gallium zinc oxide (amorphous, 1 Ga per 5 Zn), Zn atom (bonded to 4 O; 3.75 Å from the defect) at interstitial H (charge -1; as H on metal; nearest metals Zn at 1.8 Å, Zn at 1.8 Å, Zn at 2.6 Å, Zn at 2.8 Å and Zn at 2.8 Å) by HSE06 on r²SCAN geometries (remark: such values missed their lab check; a learned potential made the glass; usually not the lowest form at this charge) => ⁶⁷Zn C_Q -20.3 MHz
gallium zinc oxide (amorphous, 1 Ga per 2 Zn), Zn atom (neighbours O at 1.91, 1.98 and 2.08 Å; H at 1.63 Å; nearest metal Zn at 2.73 Å; 1.63 Å from the defect) at interstitial H (charge -1; as H on metal; nearest metals Zn at 1.6 Å, Zn at 1.7 Å, Zn at 2.0 Å, Zn at 2.7 Å and Zn at 3.4 Å) by LAK on r²SCAN geometries (remark: such values missed their lab check; a learned potential made the glass; usually not the lowest form at this charge) => ⁶⁷Zn C_Q 25.4 MHz, ηQ 0.78
amorphous In-Ga-Zn oxide (In:Ga:Zn = 2:1:3), Zn atom (bonded to 4 O; 3.87 Å from the defect) at an O vacancy (charge 0; the missing O was bonded to 2 In and 2 Zn; nearest metals Zn at 1.4 Å, In at 1.8 Å, Zn at 1.9 Å, In at 2.5 Å and In at 3.5 Å) by DFT-r2SCAN (remark: such values missed their lab check; a learned potential made the glass) => ⁶⁷Zn C_Q 24.4 MHz, ηQ 0.28
indium zinc oxide (amorphous, 1 In per 2 Zn), Zn atom (bonded to 4 O; to 5 O without the defect; 2.67 Å from the defect) at interstitial H (charge -1; as H on metal; nearest metals Zn at 1.7 Å, In at 2.0 Å, Zn at 2.7 Å, In at 2.8 Å and Zn at 2.9 Å) by DFT-r2SCAN (remark: such values missed their lab check; a learned potential made the glass; usually not the lowest form at this charge; includes a lasting rearrangement of the glass; the sign means little, as η is near 1) => ⁶⁷Zn C_Q -18.2 MHz, ηQ 0.97
indium zinc oxide (amorphous, 1 In per 5 Zn), Zn atom (bonded to 4 O; 3.68 Å from the defect) at an O vacancy holding one H (charge -1; as H on metal; the missing O was bonded to 1 In and 3 Zn; nearest metals Zn at 1.9 Å, Zn at 2.0 Å, Zn at 2.1 Å, In at 2.6 Å and Zn at 3.1 Å) by LAK on r²SCAN geometries (remark: such values missed their lab check; a learned potential made the glass; metals trap two of the electrons, and in HSE06 such forms are almost never as stable as charge +1) => ⁶⁷Zn C_Q -10.5 MHz
amorphous In-Ga-Zn oxide (In:Ga:Zn = 5:1:6), Zn atom (bonded to 4 O; 3.11 Å from the defect) at interstitial H (charge -1; as H on metal; nearest metals Zn at 1.6 Å, In at 2.6 Å, Zn at 2.7 Å, Ga at 3.1 Å and Zn at 3.1 Å) by HSE06 on r²SCAN geometries (remark: such values missed their lab check; a learned potential made the glass; usually not the lowest form at this charge; includes a lasting rearrangement of the glass) => ⁶⁷Zn C_Q 18.5 MHz
indium zinc oxide (amorphous, 1 In per 1 Zn), Zn atom (bonded to 3 O; to 4 O without the defect; 1.85 Å from the defect) at an O vacancy with one H 2.3 Å away (charge -1; as H on metal; the missing O was bonded to 1 In and 3 Zn; the metals nearest to the vacant site are In at 1.5 Å, Zn at 1.7 Å, Zn at 1.9 Å, Zn at 2.4 Å and Zn at 3.4 Å) by HSE06 on r²SCAN geometries (remark: such values missed their lab check; a learned potential made the glass; it may ionize in a larger cell; metals trap two of the electrons, and in HSE06 such forms are almost never as stable as charge +1) => ⁶⁷Zn C_Q 22.1 MHz
amorphous phase of In-Ga-Zn-O with 1:3:6 cation stoichiometry, Zn atom (bonded to 5 O; 3.73 Å from the defect) at an O vacancy holding one H (charge -1; as H on metal; the missing O was bonded to 1 In, 1 Ga and 2 Zn; nearest metals Zn at 1.5 Å, Ga at 1.7 Å, Zn at 2.0 Å, In at 2.6 Å and Ga at 3.5 Å) by DFT-r2SCAN (remark: such values missed their lab check; a learned potential made the glass; metals trap two of the electrons, and in HSE06 such forms are almost never as stable as charge +1; the sign means little, as η is near 1) => ⁶⁷Zn C_Q -5.2 MHz, ηQ 0.96
gallium zinc oxide (amorphous, 2 Ga per 1 Zn), Zn atom (bonded to 4 O; 2.59 Å from the defect) at an O vacancy holding one H (charge +1; as H on metal; the missing O was bonded to 2 Ga and 2 Zn; nearest metals Ga at 1.7 Å, Ga at 2.2 Å, Zn at 2.5 Å, Zn at 2.5 Å and Zn at 2.9 Å) by HSE06 on r²SCAN geometries (remark: such values missed their lab check; a learned potential made the glass) => ⁶⁷Zn C_Q 25.5 MHz
amorphous phase of In-Ga-Zn-O with 1:4:1 cation stoichiometry, Zn atom (bonded to 5 O at 1.90 to 2.33 Å), defect-free quenched configuration #8 by HSE06 on r²SCAN geometries (remark: such values missed their lab check; a learned potential made the glass) => ⁶⁷Zn C_Q 40.1 MHz
indium zinc oxide (amorphous, 1 In per 3 Zn), Zn atom (neighbours O at 1.95, 1.97 and 1.97 Å; H at 1.70 Å; nearest metal Zn at 2.66 Å; 1.7 Å from the defect) at an O vacancy with one H 2.4 Å away (charge -1; as H on metal; the missing O was bonded to 1 In and 3 Zn; the metals nearest to the vacant site are In at 1.7 Å, Zn at 1.8 Å, Zn at 2.0 Å, Zn at 2.3 Å and In at 3.3 Å) by DFT-r2SCAN (remark: such values missed their lab check; a learned potential made the glass; it may ionize in a larger cell; metals trap two of the electrons, and in HSE06 such forms are almost never as stable as charge +1; the sign means little, as η is near 1) => ⁶⁷Zn C_Q -13.7 MHz, ηQ 0.90
amorphous phase of In-Ga-Zn-O with 1:1:2 cation stoichiometry, Zn atom (bonded to 4 O; 3.73 Å from the defect) at interstitial H (charge -1; as a hydroxyl; nearest metals Ga at 2.3 Å, Ga at 2.4 Å, In at 2.8 Å, In at 2.8 Å and Zn at 2.9 Å) by HSE06 on r²SCAN geometries (remark: such values missed their lab check; a learned potential made the glass; it may ionize in a larger cell; metals trap two of the electrons, and in HSE06 such forms are almost never as stable as charge +1; includes a lasting rearrangement of the glass) => ⁶⁷Zn C_Q -22.3 MHz
amorphous phase of In-Ga-Zn-O with 2:3:1 cation stoichiometry, Zn atom (bonded to 4 O; 3.91 Å from the defect) at an O vacancy (charge 0; the missing O was bonded to 1 In and 2 Ga; nearest metals Ga at 1.7 Å, Ga at 1.8 Å, In at 2.6 Å, In at 3.2 Å and Zn at 3.5 Å) by DFT-r2SCAN (remark: such values missed their lab check; a learned potential made the glass) => ⁶⁷Zn C_Q 37.8 MHz, ηQ 0.67
gallium zinc oxide (amorphous, 1 Ga per 1 Zn), Zn atom (bonded to 4 O; 3.60 Å from the defect) at an O vacancy (charge 0; the missing O was bonded to 2 Ga and 1 Zn; nearest metals Ga at 1.5 Å, Ga at 1.7 Å, Ga at 3.5 Å, Ga at 3.6 Å and Zn at 3.6 Å) by HSE06 on r²SCAN geometries (remark: such values missed their lab check; a learned potential made the glass; includes a lasting rearrangement of the glass; the sign means little, as η is near 1) => ⁶⁷Zn C_Q -15.3 MHz
amorphous phase of In-Ga-Zn-O with 3:1:1 cation stoichiometry, Zn atom (bonded to 4 O; 2.84 Å from the defect) at an O vacancy with one H 2.9 Å away (charge -1; as H on metal; the missing O was bonded to 2 In, 1 Ga and 1 Zn; the metals nearest to the vacant site are In at 1.4 Å, Ga at 1.7 Å, In at 2.5 Å, Zn at 2.5 Å and In at 3.6 Å) by DFT-r2SCAN (remark: such values missed their lab check; a learned potential made the glass; metals trap two of the electrons, and in HSE06 such forms are almost never as stable as charge +1) => ⁶⁷Zn C_Q -25.9 MHz, ηQ 0.87